Computed values

1. amorphous InGaZnO4 with a low mass density of 5.24 g cm⁻³, O atom (neighbours Ga at 1.86 Å (which has 4 O), Ga at 2.02 Å (5 O), In at 2.24 Å (6 O), In at 2.37 Å (5 O); 3.37 Å from the defect) at an O vacancy (charge 0; the missing O was bonded to 2 Ga and 1 Zn; nearest metals Zn at 1.5 Å, Ga at 1.5 Å, Ga at 2.6 Å, In at 3.3 Å and In at 3.8 Å), 1 eV broadening, energy scale calibrated to ZnO's measured peak: r2SCAN with half a core hole (remark: not checked against measurements; a learned potential made the glass; includes a lasting rearrangement of the glass) peak cross-section of the O K-edge absorption (1st of 3 peaks) 0.90 Mb, peak cross-section of the O K-edge absorption (2nd of 3 peaks) 0.95 Mb, peak cross-section of the O K-edge absorption (3rd of 3 peaks) 1.07 Mb
2. the aqueous equilibrium [Mg(C6H4O2)(H2O)4] ⇌ [Mg(C6H4O2)(OH)(H2O)2]⁻ + H2O + H⁺, ligand, in any protonation state: catecholate: r2SCAN-D4/SMD//B3LYP-D4 with 12 explicit outer waters (remark: the same calculation in ωB97M-V/SMD missed its lab check; the method's mean absolute error on like measurements is 2.6 log units) pKa at 25 °C 11.2
3. a-Na2Si2O5, one N2 molecule, at one cell's lowest site, centred 2.31 Å from the nearest atom of the undisturbed glass, closest contact N to Na 2.61 Å: PBE0-D3(BJ) on r2SCAN+rVV10 geometries (remark: not checked against measurements; a learned potential made the glass; bonds of the glass change) solution energy (from the free gas, negative if bound) 0.02 eV
4. a Si vacancy near the interface of pseudomorphic Ge on Si(001), 3.4 Å into the Si from interface 1, at a site bonded to 4 Si, Fermi level at the VBM of Ge, against Si: HISS (remark: one site in one model; not checked against measurements) formation energy (charge 0) 4.78 eV, formation energy (charge -2) 4.80 eV
5. Si–Ge oxidation by HO2⁻(aq) in SiGe modeled as the Si(OH)3-Ge(GeH3)3 cluster, 3 further explicit waters, etchant at 1 mol/L, multistep oxidation: r2SCAN-D4/SMD//B3LYP-D4 (remark: this method missed its lab check; the change with temperature is unreliable; a structure keeps a stray imaginary mode; ωB97M-V's barriers for Ge and SiGe are far above those from measured etch rates) log10 of the Eyring rate per bond in s⁻¹ (80 °C, 1 mol/L of etchant) 7.4
6. amorphous In-Zn oxide (In:Zn = 2:1), O atom (bonded to 3 In and 1 Zn; 3.51 Å from the defect) at an O vacancy (charge 0; the missing O was bonded to 3 In; nearest metals In at 1.7 Å, In at 2.1 Å, In at 3.4 Å, In at 3.6 Å and In at 3.8 Å): r²SCAN (remark: not checked against measurements; a learned potential made the glass; it may ionize in a larger cell; with the core hole its sign may differ) initial-state O 1s binding-energy shift (relative to its element's mean in the defect-free film) -0.34 eV, initial-state O 1s binding-energy shift (relative to the same atom without the defect) -0.09 eV
7. hexagonal lanthanum(III) oxide (P-3m1), Al–vacancy complex (Al_{La}–V_{O}), charge -1, spin 1/2, on the O site with 4 La at a mean 2.39 Å, about Cs symmetry, nucleus: La with 6 O at 2.38 to 2.84 Å, with the most spin, mean of 2 alike: HSE (remark: hardly checked against measurements for such a metal; the orbital term is left out, and may be large; the isotropic part lacks core polarization) principal ¹³⁹La hyperfine value (smallest in size) 57.1 MHz, principal ¹³⁹La hyperfine value (middle in size) 60.2 MHz, principal ¹³⁹La hyperfine value (largest in size) 101 MHz
8. diamond cubic silicon (Fd-3m), Bi–Pt complex (Bi_{Si}–Pt_{Si}), in its lowest form at each charge: DD-r2SCAN (remark: the spin is unsure) lowest principal value of the elastic dipole (positive if it expands the crystal) (charge 0) 0.8 eV, middle principal value of the elastic dipole (positive if it expands the crystal) (charge 0) 8.2 eV, highest principal value of the elastic dipole (positive if it expands the crystal) (charge 0) 17.2 eV